Calculated properties

Task: estimate the rMS-RPBEl result for Fe₂Ba₃O₅Te in P4/mmm (remark: not the ground state).
Answer: N(E) within ~0.4 eV of E_F 0.322 states/eV per atom, spin polarisation of the electronic states near the Fermi level -42.78 % and maximum local spin moment 3.837 μ_B

Q: What does HSE03 give for Cl substituting for O in Ca4PtBiO in I4mm (1 in 5)?
A: The N(E) within ~0.4 eV of E_F is 0.295 states/eV per atom.

Task: estimate the r2SCAN+SOC result for germanium incorporated on the bismuth sublattice (Ge_Bi) in Bi₃Sr₅ in P6₃/mcm (1 in 12).
Answer: N(E) within ~0.4 eV of E_F 0.272 states/eV per atom

Q: What does MS1 give for silicon incorporated on the sulfur sublattice (Si_S) in 1T-NbS₂ in P-3m1 (2.78% Si) (remark: doubtful: the cells may differ in a second way, such as a distortion that only some of them made, so their differences needn't come from the stated change)?
A: The N(E) within ~0.4 eV of E_F is 0.438 states/eV per atom.

Task: estimate the r²SCAN result for a neutral oxygen vacancy (V_O) (next to 2 Ru and 1 W) in WRuO₅ in Amm2 (28-atom cell).
Answer: N(E) within ~0.4 eV of E_F 0.257 states/eV per atom

Q: What does r2SCAN+SOC give for aluminum incorporated on the silicon sublattice (Al_Si) (next to 1 Ge, 4 Mo, 4 Si and 1 W) in MoW₂Ge₃Si₃ in Fmm2 (1 in 12)?
A: The N(E) within ~0.4 eV of E_F is 0.199 states/eV per atom.

Q: What does HSE give for platinum incorporated on the aluminum sublattice (Pt_Al) (next to 6 Al and 8 Ru) in Al₃Ru₂ in I4/mmm (16.7% Pt)?
A: The N(E) within ~0.4 eV of E_F is 0.282 states/eV per atom.

Task: estimate the DFT-LDA result for Ag₇Cu₂ in P-31m.
Answer: N(E) within ~0.4 eV of E_F 0.262 states/eV per atom

Q: What does r2SCAN+SOC give for a neutral Pd-on-Ir antisite in IrPd3 in I4/mmm (32-atom cell)?
A: The N(E) within ~0.4 eV of E_F is 1.312 states/eV per atom.

Q: What does GGA-PBEsol give for the neutral tin self-interstitial (Snᵢ) in SnIr₂La₅ in Fmmm (32-atom cell)?
A: The N(E) within ~0.4 eV of E_F is 0.878 states/eV per atom.

Task: estimate the r²SCAN result for neutral antisite phosphorus on the arsenic sublattice (P_As) (site 2 of 3) in Nb₃As₂P in Imm2 (36-atom cell).
Answer: N(E) within ~0.4 eV of E_F 0.245 states/eV per atom

Q: What does r2SCAN+SOC give for a neutral tantalum vacancy (V_Ta) (next to 2 Au and 12 Ta) in Au₂Ta₃ in I4/mmm (25-atom cell)?
A: The N(E) within ~0.4 eV of E_F is 0.581 states/eV per atom.